First-principles data

crystal, case, theory, remark, "minimum segregation energy over all sites, relative to the most stable bulk Rh site (negative if bound) [eV]"
fcc Rh Σ3(111)[1-10] symmetric tilt GB (coherent twin) with F solute, 1.33 solute atoms per nm², GGA-PBEsol, the same calculation in r2SCAN missed its lab check, -0.18